DFT results

Within HSE06, polar orthorhombic (Pca21) ZrO2 with Y on 12.5% of the cation sites, Ge on 6.25% of the cation sites and compensating vacancies on 3.12% of the O sites (stress-free, one quasi-random Zr26Y4Ge2O62 cell) (remark: the polar phase is strongly distorted) is found to have a tr(ε^S)/3 (static, relative) of 28.4, a static dielectric tensor component ε<sub>11</sub> at fixed strain, with 1 along the long axis a of 21.2, a b-axis static k value at fixed strain of 26.6 and a κ along the polar axis c (static, fixed strain) of 37.3.

a two-atom system of uncharged Na and Cl in free space (lowest state found, V(r)/(Z_1Z_2e²/4πε_0r)) was studied in scalar-relativistic r2SCAN (remark: not checked against measurements), where its Coulomb screening function at an internuclear distance of 1.5 Å equals 0.00300, its Coulomb screening function at an internuclear distance of 1.6 Å equals 0.00129, its Coulomb screening function at an internuclear distance of 1.8 Å equals -0.00113 and its Coulomb screening function at an internuclear distance of 2 Å equals -0.00254.

the reaction WSF(g) + e⁻ → WF⁻(g) + S(g) was studied in B2GP-PLYP-D3(BJ)//ωB97X-D3(BJ) (remark: not checked against measurements), where its thermochemical threshold at 0 K equals 4.59 eV.

Within PBEsol, a free-standing (110) slab, 1 nm thick, of cubic CoAl (space group Pm-3m, No. 221) (5-layer slab at 300 K, current in the [1-10] direction) (remark: not checked against measurements) is found to have a conductance per unit width in the ballistic limit of 6.11 G₀/nm, an area-normalized ballistic conductance of 0.475 ×10¹⁵ S/m², a ballistic conductance per area normalized to the bulk value of 1.09 and a fraction of bulk conductivity at the same constant scattering time of 0.858.

In-substituted GaN in the layered hexagonal phase, kept flat, with In at 33.3% cation-site occupancy (σ = 0, single SQS configuration, Ga<sub>32</sub>In<sub>16</sub>N<sub>48</sub>) was studied in r2SCAN (remark: not checked against measurements), where its a-axis length equals 3.438 angstrom and its c-axis length equals 4.880 angstrom.

Within r2SCAN-D4/SMD//B3LYP-D4, Si–N bond cleavage by aqueous HF<sub>2</sub>⁻ in the silicon nitride cluster model Si(NH<sub>2</sub>)<sub>2</sub>F-NHSiH<sub>3</sub> (extra explicit waters: 2, etchant: 1 M, mechanism: associative) (remark: this method missed its lab check; probably overstates the barrier, as another protonated group would leave first; ωB97M-V's Si-N barriers are far below those from measured etch rates) is found to have a Gibbs energy of activation at 25 °C taken as the largest increase from the reactants or any preceding minimum of 58.0 kJ mol⁻¹ and a log10 of the per-bond transition state theory rate in s⁻¹ at 25 °C in 1 M etchant of 2.6.

Within HSE06, Re on Si's site in alpha-quartz SiO2 (space group P3221) (net spin 1 μB at charge 0 and 2 μB at charge -1, in a metastable form at charge -1) (remark: such energies were too low in their lab check) is found to have an E<sub>em</sub>^vert (e⁻ capture, initial q = 0) of 0.52 eV, an E<sub>abs</sub> for electron photoemission to the conduction band from q = -1 (vertical) of 3.37 eV, a vertical emission energy for radiative capture of a hole by the defect in charge state -1 of 4.45 eV and a vertical valence-band-to-defect transition energy, initial charge 0 of 7.30 eV.

Within B3LYP-D4/C-PCM, the aqueous cleavage of the Ga-O bond of Ga(OH)2(H2O)-OIn(OH)2(H2O) (a cluster model of an oxide of In, Ga, Zn or Sn, such as IGZO or ITO) by HF with H3O⁺ (explicit solvation by 3 extra waters, 1 molar etchant in preassociated form, bond from metal to entering group formed first) (remark: this method missed its lab check; the metal has fewer neighbors than in many solids, so may react far more easily than its film; the metal may hold too few waters; ωB97M-V's barriers on metals are below measured ones; forms with a further bridge, which can be much lower, were left out) is found to have a ΔG at 25 °C from the lower to the upper of the two points defining the ωB97M-V barrier of 51.3 kJ mol⁻¹.